Task: estimate the r2SCAN result for In2Ga2AlP2As3 (Cm).
Answer: mean nearest-neighbour (NN) distance of indium for a coordination number of 4 2.589 angstrom and mean nearest-neighbour (NN) distance of gallium for a coordination number of 4 2.435 angstrom

Q: What does SevenNet-l3i5 (machine-learned potential) give for a neutral Ta-on-Ti antisite defect in TiTaSi4 (F222, #22) (supercell size: 36 atoms, reference: pure elements)?
A: The formation energy E_f is 0.30 eV.

Task: estimate the r2SCAN result for ZnCuAl4O8 (F-43m, #216).
Answer: net spin moment 0.07 μB per atom

Task: estimate the revTPSS result for P incorporated on the Sb sublattice in zinc-blende aluminum antimonide (on 1 of 16 sublattice sites).
Answer: calculated largest Eg near the Fermi energy 1.130 eV and calculated energy gap between occupied and unoccupied states 1.130 eV
When undoped AlSb (cubic, F-43m) is measured, the band gap is 1.62 eV (298 K).

Task: estimate the PW91 result for Na3LiH4 (Pm-3m, #221).
Answer: volume per atom 13.0 Å³ per atom

Task: estimate the PBE result for CoNi4Si10 (Immm, #71).
Answer: ΔHf -0.39 eV atom⁻¹

Q: What does LDA give for Se substituting for Sb in InGaSbAs (P3m1) (25% Se)?
A: The unit-cell edge length a is 4.246 angstrom, the lattice parameter c is 7.003 angstrom, the average bond length at the dopant site (4 nearest neighbors) is 2.675 angstrom and the relative change in mean atomic volume is -1.525 %.

Task: estimate the SevenNet-l3i5 (machine-learned potential) result for Au5InSn6 (C2/m).
Answer: Hill shear modulus 11.74 GPa, Hill-averaged Young's modulus 33.06 GPa and Voigt-Reuss-Hill Poisson ratio ν_VRH 0.408

Q: What does LDA give for a sheet of Ge2SbScSe5 (P3m1) (1 layer) (remark: doubtful: it includes the strain energy of another functional's geometry)?
A: The ΔHf is -0.60 eV atom⁻¹.

Task: estimate the r2SCAN result for Pt8GeSi7 (Pm, #6).
Answer: average DOS within approximately ±0.4 eV of the Fermi level 0.233 states/eV per atom

Q: What does optB88-vdW give for a two-dimensional crystal of 1T-titanium diselenide (2 monolayers) (remark: doubtful)?
A: The electron work function is 5.57 eV.

Q: What does PBE give for the neutral Ga vacancy in gallium fluoride (GaF3) (R-3c, #167) (Ga-rich limit, 32-atom supercell)?
A: The formation energy E_f is 13.71 eV.

Task: estimate the optB88-vdW result for the (11-20) facet of titanium monosulfide (TiS) (P-6m2, #187) (11.4 Å thick layer).
Answer: electron work function 3.99 eV

Q: What does PET-OMAD-S (machine-learned potential) give for PbSnSTe (R3m, #160) (remark: doubtful: the cell is unstable against strain in DFT)?
A: The C44 is 41.10 GPa, the Voigt-Reuss-Hill Poisson ratio ν_VRH is 0.289, the longitudinal sound velocity vl (polycrystalline) is 3.278 km s⁻¹, the aggregate shear-wave velocity VS is 1.785 km s⁻¹ and the Debye temperature from elastic constants is 194.5 K.

Q: What does PBE give for the (100) facet of Ag2Na2OTe (Cmm2, #35) (16.3 Å thick layer)?
A: The EA is 2.65 eV.

Task: estimate the r2SCAN result for Si incorporated on the B sublattice in a sheet of boron nitride (BN) (11.1% Si substitution).
Answer: total magnetization of the cell 1 Bohr magnetons and highest spin moment of any atom 0.098 Bohr magnetons